Simulation summary

La4Co5Ir in C2/m by r²SCAN => shear modulus of elasticity 20 GPa, elastic modulus (E) 54 GPa
orthorhombic MnFeSi5 in Cmcm by r²SCAN => magnetic moment 0.00 μ_B/atom
orthorhombic iron(II,III) oxide (Fe3O4) in Imma, double counting: fixed, bands: pbesol, kelvin: 600 by PBEsol+DMFT at 600 K with a fixed double counting, paramagnetic => gap in the paramagnetic DMFT spectral function 0.0 eV, largest PM-state long-lived site magnetic moment along one axis calculated with DMFT 4.01 μB, highest DMFT-calculated instantaneous local moment along the quantization axis 4.08 μB
trigonal ScRe2C2 in P-3m1, (01-12) surface by r²SCAN => surface energy 2.12 J/m^2
LaThC in P-3m1 by r2SCAN+rVV10 => vacuum level offset ΔE_vac between the two sides of an isolated layer 0.00 eV, calculated band gap increase from bulk to freestanding monolayer 0.00 eV, isolated-layer net areal moment density m/A 0 μB per nm², area-normalized exfoliation energy 79.9 meV/Å²
InCrBr7 in P-1 by r2SCAN+U+rVV10 => density 4.58 g cm⁻³, energy relative to competing phases 11 meV per atom
double perovskite Ca2FeSbO6 by spin-polarised G0W0 from r2SCAN => E(lowest empty d) − E_CBM (G0W0, r2SCAN starting point) 0.00 eV
Cu2SnTaTe5 in P1 by r2SCAN+rVV10 => mean atomic volume 29.4 Å³/atom
tetragonal SmCrCoSi2 in P4/nmm by r²SCAN (remark: 4f moments left out) => maximum local magnetic moment 2.90 μB, magnetic polarization J 0.00 T, Fermi-level spin polarization magnitude 0.00 %, lowest energy among non-FM spin configurations, referenced to FM -284 meV per magnetic atom
tetragonal Y2Co2Pd in I4/mmm, double counting: fixed, bands: r2scan, kelvin: 600 by r2SCAN+DMFT at 600 K with a fixed double counting, paramagnetic => gap in the paramagnetic DMFT spectral function 0.0 eV, largest PM-state long-lived site magnetic moment along one axis calculated with DMFT 0.77 μB, highest DMFT-calculated instantaneous local moment along the quantization axis 1.54 μB
hexagonal FePtGa in P6_3/mmc by r²SCAN => formation energy per atom -0.39 eV per atom
monoclinic Pt2Se in P2_1/m by r2SCAN+rVV10 (remark: the magnetic order is undecided) => magnetic moment 0.05 μ_B/atom
tetragonal La3Nb2Ge2 in P4/nmm by r²SCAN (remark: the magnetic order is undecided) => magnetic moment 0.18 μ_B/atom
BeMnO2 in Pna21 by r2SCAN+U => shear modulus of elasticity 70 GPa, elastic modulus (E) 183 GPa
trigonal MnFeRuO6 in P312 by r2SCAN+U => calculated energy band gap 0.78 eV
L12 Mn3Ir in Pm-3m, (111) surface by r²SCAN => surface energy 1.93 J/m^2